crystal & symmetry & case & functional & calculated electronic band gap [eV] & observed \\
\hline
SrGa2 & P6/mmm & - & AM05 & 0.0 & - \\
ordered Sc$_{0.5}$In$_{0.5}$N & R$\bar{3}$m & - & PBE0 & 3.7 & - \\
ordered Ge$_{0.375}$Si$_{0.625}$ & Pmm2 & - & PBE0 & 1.7 & - \\
Ni$_{2}$AgGe & Fm$\bar{3}$m & - & RPBE & 0.0 & - \\
Sr$_{2}$TiSnO$_{6}$ & I4/m & +0.75% uniaxial strain along [001] & PBEsol & 3.0 & - \\
AlYO$_{3}$ & P3m1 & - & LDA & 2.8 & - \\
InScO$_{3}$ & P6$_{3}$/mmc & - & GW (G0W0@PBE) & 3.6 & - \\
ScAl2N3 & Cm & -1.2% uniaxial strain along [100] & GLLB-SC & 5.8 & - \\
TeSe & P3$_{2}$21 & +1.6% biaxial strain in the (0001) plane & GW (G0W0@PBE) & 0.6 & unstrained Se0.5Te0.5 (alloy, P3121): optical gap 0.75 eV (approximate, nominal composition, optical absorption) \\
BiSbTe$_{3}$ & - & free-standing 2D crystal & HSE06@PBE & 1.2 & - \\
ZrWC & P3m1 & - & MS2 & 0.0 & - \\
GaAl4P5 & Imm2 & at 0.5 GPa & PBE0@PBE & 2.9 & - \\
HfZrTiSiO$_{8}$ & P2 & +2% biaxial strain in the (100) plane & r²SCAN & 3.0 & - \\
ordered ZnS$_{0.75}$Se$_{0.25}$ & P3m1 & - & HSE06@PBE & 2.7 & - \\
PtS$_{2}$ (platinum(IV) sulfide) & - & free-standing 2D crystal, +2% biaxial strain in its plane & PBEsol & 1.6 & - \\
NiFI & - & sheet & PBEsol & 0.0 & - \\
BiOF (bismuth oxide fluoride) & R$\bar{3}$m & -3.6% biaxial strain in the (0001) plane & HSE06@PBE & 4.1 & unstrained BiOF (P4/nmm): band gap 3.64 eV \\
GeCP2H5I3 & Amm2 & - & PBE & 1.1 & - \\
BiSbO$_{4}$ (bismuth antimonate) & Cmmm & +0.8% uniaxial strain along [001] & GLLB-SC & 1.9 & - \\
CdZn2STe2 & Cm & - & HSE06 & 1.6 & - \\
Ta3Ge2Si & P-3m1 & - & AM05 & 0.0 & - \\
cubic perovskite rubidium magnesium fluoride & Pm$\bar{3}$m & - & HSE06@PBE & 9.2 & - \\
siderite (FeCO3) & R-3c & spins alternating (0001) planes & rVV10 & 0.0 & - \\
antifluorite potassium telluride & - & at 4 GPa & r²SCAN & 3.0 & - \\
B4N3P & P-6m2 & - & vdW-DF & 0.2 & - \\
HgPbSe$_{2}$ & P3m1 & - & PBE+D3(BJ) & 0.5 & - \\
ordered HfSn$_{0.5}$Si$_{0.5}$O$_{4}$ & I$\bar{4}$m2 & +3% biaxial strain in the (001) plane, other dimensions held & PBE & 3.0 & - \\
Sr2ZrHfO6 & I4/m & - & HSE06@PBE & 5.6 & - \\
Ge$_{2}$InTaO$_{6}$ & P4/mmm & - & r2SCAN+rVV10 & 1.0 & - \\
Pb$_{2}$SnSe$_{2}$Te & I4mm & - & PBEsol & 0.2 & - \\
ordered Hf$_{0.5}$Zr$_{0.5}$O$_{2}$ & P$\bar{3}$m1 & - & PBE & 4.0 & - \\
ordered Hf$_{0.75}$Ti$_{0.25}$Se$_{2}$ & - & free-standing 2D crystal & HSE06 & 0.9 & - \\